r2SCAN meta-GGA gives a substitutional nitrogen impurity (N_O) in an amorphous oxide of In and Ga in the atomic ratio 1:2 (O site coordinated by two Ga (1.85, 2.21 Å) and two In (2.12, 2.19 Å) in the pristine host) (remark: a learned potential made the glass; not checked against measurements, and a related check on crystals missed; a single hole may be bound too weakly; one site in one model; a lower form of another sort isn't counted; the holes would rather be in the valence band) an effective two-electron correlation energy (U_eff) of -2.45 eV.

r2SCAN meta-GGA predicts that one N atom replacing one O atom in a-In2O3 (O site, d(O–In) = 2.06, 2.08, 2.19, 2.24 Å in the pristine structure) (remark: a learned potential made the glass; not checked against measurements, and a related check on crystals missed; a single hole may be bound too weakly; one site in one model) has an effective two-electron correlation energy (U_eff) of 0.12 eV.

r2SCAN meta-GGA predicts that interstitial H near the interface of monoclinic HfO2(001) on amorphous SiO2 (6.3 Å into the amorphous SiO2 from interface 1, bonded to 1 O at charge +1, bonded to 1 Si at charge -1) (remark: one site in one model; its depth differs with its charge; the same calculation in HSE06 missed its lab check) has an effective U for charge state 0 of -1.19 eV.

HISS gives an O vacancy near the a-HfO2/monolayer-WS2 interface (layer: amorphous HfO2, distance from interface 1: 5.2 Å, bonded atoms: 4 Hf) (remark: one site in one model; includes a wider rearrangement of the stack; not converged with the cell's size; a lower structure may be missing; the same calculation in HSE06 missed its lab check) an effective U for charge state +1 of -1.74 eV.

HISS predicts that an O vacancy near the interface of SiO2 on Si3N4 (4.1 Å into the amorphous SiO2 from interface 2, at a site bonded to 2 Si) (remark: one site in one model; not converged with the cell's size; the same calculation in HSE06 missed its lab check) has an effective U for charge state +1 of 0.81 eV and an effective U for charge state 0 of -0.43 eV.

HISS predicts that a substitutional nitrogen impurity (N_O) in an amorphous oxide of In and Zn in the atomic ratio 1:2 (O site, d(O–Zn) = 1.88, 1.92, 1.94, 2.12 Å in the pristine structure) (remark: a learned potential made the glass; not checked against measurements, and a related check on crystals missed; a single hole may be bound too weakly; one site in one model) has an effective two-electron correlation energy (U_eff) of 0.53 eV.

HSE06 hybrid DFT predicts that Si on C's site near the interface of SiO2 on the polar faces of 4H-SiC (5.8 Å into the 4H-SiC from interface 2, the C face, (000-1), of 4H-SiC against SiO2, at a site bonded to 4 Si) (remark: one site in one model; this method missed its lab check) has an effective U for charge state +1 of 0.57 eV.

HSE06 hybrid DFT predicts that H interstitial close to the Si(001)/Si3N4 interface (0.3 Å into the Si from interface 2, bonded to 1 N at charge +1, bonded to 1 N at charge -1) (remark: one site in one model; the H stays a proton, with its electrons on the stack's own atoms; this method missed its lab check) has an effective U for charge state 0 of 0.35 eV.

HISS predicts that near-interface N vacancy in Si4O5N2/Si(001) (layer: amorphous Si4O5N2, distance from interface 2: 1.9 Å, bonded atoms: 3 Si) (remark: one site in one model; the defect moves or rebonds away from this site; a lower state of another sort isn't counted; the same calculation in HSE06 missed its lab check) has an effective U for charge state 0 of -0.36 eV.

HISS gives hydrogen interstitial close to the amorphous Al2O3/amorphous In3GaZn2O8 interface (3.2 Å deep in the amorphous Al2O3 measured from interface #1, number of bonds: 1 to O for charge +1 e, 2 to Al and 1 to Zn for charge -1 e) (remark: one site in one model; its depth differs with its charge; the same calculation in HSE06 missed its lab check) an effective U for charge state 0 of -3.14 eV.

HISS gives a substitutional nitrogen impurity (N_O) in an amorphous oxide of In and Ga in the atomic ratio 1:5 (O site, d(Ga–O) = 1.83, 1.85 Å and d(In–O) = 2.13 Å in the defect-free cell) (remark: a learned potential made the glass; not checked against measurements, and a related check on crystals missed; a single hole may be bound too weakly; one site in one model) an effective two-electron correlation energy (U_eff) of 1.16 eV.

HISS predicts that oxygen interstitial defect in amorphous In-Ga-Zn oxide of metal composition In:Ga:Zn = 2:3:1 (site with a peroxide configuration at q = 0, O–Ga and O–In bonds of 1.89 and 2.37 Å on one O and 1.94 and 2.20 Å on the other, respectively) (remark: a learned potential made the glass; not checked against measurements, and a related check on crystals missed; a single hole may be bound too weakly; one site in one model) has an effective two-electron correlation energy (U_eff) of -0.90 eV.

TASK predicts that an H interstitial near where Al2O3 meets the (0001) face of GaN (amorphous Al2O3 side of interface 1, 3.7 Å in, GaN Ga face (0001), bonds to 1 O when q = +1, to 2 Al when q = -1) (remark: one site in one model; its depth differs with its charge; the same calculation in HSE06 missed its lab check) has an effective U for charge state 0 of -4.09 eV.

HSE06 (relaxed in HSE06) gives interstitial oxygen in amorphous InGaZnO4 (at a site where it rests at charge 0 as a peroxide ion, with O bonded to Ga at 1.86 Å, Ga at 2.25 Å, and O bonded to Zn at 1.92 Å) (remark: a learned potential made the glass; not checked against measurements, and a related check on crystals missed; one site in one model; includes a lasting rearrangement of the glass) an effective two-electron correlation energy (U_eff) of -0.11 eV.

HSE06 hybrid DFT predicts that an interstitial O2 molecule in amorphous Ga-Zn oxide (Ga:Zn = 2:1) (at a site beside a void where it rests at charge 0 as a triplet O2 molecule, with O bonded to Zn at 2.34 Å, Zn at 2.48 Å, and O bonded to Zn at 2.37 Å) (remark: a learned potential made the glass; not checked against measurements, and a related check on crystals missed; one site in one model; includes a lasting rearrangement of the glass) has an effective two-electron correlation energy (U_eff) of 0.85 eV.

HISS gives missing O atom near the interface of amorphous HfO2 with amorphous In3GaZn2O8 (z = 6.4 Å into a-In3GaZn2O8 (z = 0 at interface 1), bonding neighbors: 1 Ga, 2 In, 1 Zn) (remark: one site in one model; not converged with the cell's size; a lower structure may be missing; the same calculation in HSE06 missed its lab check) an effective U for charge state +1 of -2.17 eV.

TASK predicts that a Si vacancy near the heterointerface of Si0.75Ge0.25 coherently grown on Si(001) (0.7 Å from interface 1 on the Si0.75Ge0.25 side, at a site with 1 Ge and 3 Si nearest neighbours) (remark: one site in one model; the same calculation in HSE06 missed its lab check) has an effective U for charge state +1 of 0.06 eV, an effective U for charge state 0 of 0.60 eV and an effective U for charge state -1 of 0.15 eV.

HSE06 hybrid DFT gives V_O near the interfaces of a Hf0.5Zr0.5O2/SiO2 bilayer on Si(001) (2.6 Å into the amorphous SiO2 from interface 3, the second interface of SiO2 with Hf0.5Zr0.5O2, at a site bonded to 1 Hf + 1 Si) (remark: one site in one model; this method missed its lab check) an effective U for charge state +1 of 0.02 eV.

HISS predicts that a near-interface Si vacancy in SiO2/Si(110) (Si side of interface 1, 6.7 Å in, site bound to 4 Si) (remark: one site in one model; the same calculation in HSE06 missed its lab check) has an effective U for charge state 0 of 0.28 eV.

DD-PBE0 predicts that oxygen interstitial defect in amorphous In-Ga-Zn oxide of metal composition In:Ga:Zn = 3:1:1 (peroxide dumbbell when relaxed at charge 0, O–In 2.19/2.24 Å at one end, O–Zn 2.05 Å and O–In 2.21/2.22 Å at the other) (remark: a learned potential made the glass; not checked against measurements, and a related check on crystals missed; a single hole may be bound too weakly; one site in one model) has an effective two-electron correlation energy (U_eff) of -0.54 eV.

HSE06 hybrid DFT predicts that an O vacancy near the interface of Al2O3 on Si(001) (5.4 Å into the amorphous Al2O3 from interface 1, the upper (001) face of Si against Al2O3, at a site bonded to 4 Al) (remark: one site in one model; not converged with the cell's size; a lower structure may be missing; this method missed its lab check) has an effective U for charge state +1 of -1.10 eV.

TASK predicts that model 2 of the a-SiO2/a-InGaZnO4 interface with a nearby oxygen vacancy (layer: amorphous InGaZnO4, distance from interface 1: 4.2 Å, bonded atoms: 3 Ga) (remark: one site in one model; includes a wider rearrangement of the stack; not converged with the cell's size; a lower structure may be missing; the same calculation in HSE06 missed its lab check) has an effective U for charge state +1 of -0.99 eV.

HSE06+D3(BJ) predicts that an O dangling bond (backed by one Si) near the interface of amorphous SiO2 on monolayer MoS2 (0.5 Å into the amorphous SiO2 from interface 1) (remark: one site in one model; includes a wider rearrangement of the stack; not converged with the cell's size; this method missed its lab check) has an effective U for charge state 0 of -0.48 eV.

r2SCAN meta-GGA gives oxygen interstitial defect in amorphous In-Ga-Zn oxide of metal composition In:Ga:Zn = 1:2:1 (at a site where it rests at charge 0 as a peroxide ion, with O bonded to In at 2.11 Å, Zn at 2.11 Å, and O bonded to Ga at 1.85 Å, In at 2.32 Å) (remark: a learned potential made the glass; not checked against measurements, and a related check on crystals missed; a single hole may be bound too weakly; one site in one model) an effective two-electron correlation energy (U_eff) of -0.35 eV.